NiAl [Pm-3m], Pd on Al's site
functional: DFT-r2SCAN
remark: not checked against measurements
relative formation energy of Pd (most stable site = 0) under extreme Ni-rich conditions, at which a native defect forms at no energy cost: 0.00 eV
relative formation energy of Pd (most stable site = 0) under extreme Al-rich conditions, at which a native defect forms at no energy cost: 1.97 eV
formation energy relative to the most stable Pd site, at the midpoint of the chemical potential range: 0.94 eV